Simulation summary

Within learned potential, on a structure that it relaxed and DFT didn't, the (001) surface of MnRhPdGa in P21/m (slab: large) is found to have an O adsorption energy from a machine-learned potential (geometry optimized with that potential, not DFT) of 0.41 eV, an adsorption energy of CO predicted by a machine-learned interatomic potential on its own optimized structure, with no DFT optimization of -0.88 eV and an adsorption energy difference (O minus CO) from a machine-learning interatomic potential at its own optimized geometry without DFT reoptimization of 1.30 eV. Within learned potential, on a structure that it relaxed and DFT didn't, the (01-12) surface plane of intermetallic LiPd2Al3 in #164 (slab: large) is found to have an O adsorption energy from a machine-learned potential (geometry optimized with that potential, not DFT) of -2.76 eV. The (110) surface plane of domeykite (tricopper arsenide) was studied in learned potential, on a structure that it relaxed and DFT didn't, where its O adsorption energy from a machine-learned potential (geometry optimized with that potential, not DFT) equals 1.32 eV. The (113) surface plane of intermetallic MgCr2Pt9 in #123 was studied in learned potential, on a structure that it relaxed and DFT didn't, where its O adsorption energy from a machine-learned potential (geometry optimized with that potential, not DFT) equals 0.52 eV, its adsorption energy of CO predicted by a machine-learned interatomic potential on its own optimized structure, with no DFT optimization equals -1.62 eV and its adsorption energy difference (O minus CO) from a machine-learning interatomic potential at its own optimized geometry without DFT reoptimization equals 2.14 eV. The (301) surface plane of intermetallic Fe4Pt5 in #139 was studied in learned potential, on a structure that it relaxed and DFT didn't, where its O adsorption energy from a machine-learned potential (geometry optimized with that potential, not DFT) equals 0.11 eV, its adsorption energy of CO predicted by a machine-learned interatomic potential on its own optimized structure, with no DFT optimization equals -1.54 eV and its adsorption energy difference (O minus CO) from a machine-learning interatomic potential at its own optimized geometry without DFT reoptimization equals 1.65 eV. The (0001) surface of MnCo4Pt3 in R-3m (slab: large) was studied in learned potential, on a structure that it relaxed and DFT didn't, where its O adsorption energy from a machine-learned potential (geometry optimized with that potential, not DFT) equals 1.57 eV. The (310) surface plane of intermetallic Fe2Pt3Al in #12 (slab: large) was studied in learned potential, on a structure that it relaxed and DFT didn't, where its O adsorption energy from a machine-learned potential (geometry optimized with that potential, not DFT) equals -0.30 eV. The (111) surface plane of Cu3Au-type AuAg3 (slab: large) was studied in learned potential, on a structure that it relaxed and DFT didn't, where its O adsorption energy from a machine-learned potential (geometry optimized with that potential, not DFT) equals 2.44 eV, its adsorption energy of OH predicted by a machine-learned interatomic potential on its own optimized structure, with no DFT optimization equals 0.58 eV and its adsorption energy difference (O minus OH) from a machine-learning interatomic potential at its own optimized geometry without DFT reoptimization equals 1.86 eV. The (0001) surface plane of intermetallic Pd2CuAg in #166 was studied in learned potential, on a structure that it relaxed and DFT didn't, where its O adsorption energy from a machine-learned potential (geometry optimized with that potential, not DFT) equals 1.71 eV, its adsorption energy of OH predicted by a machine-learned interatomic potential on its own optimized structure, with no DFT optimization equals 0.86 eV and its adsorption energy difference (O minus OH) from a machine-learning interatomic potential at its own optimized geometry without DFT reoptimization equals 0.85 eV. Within learned potential, on a structure that it relaxed and DFT didn't, the (001) surface of Ir3Pt5P3 in I41md is found to have an O adsorption energy from a machine-learned potential (geometry optimized with that potential, not DFT) of 0.42 eV.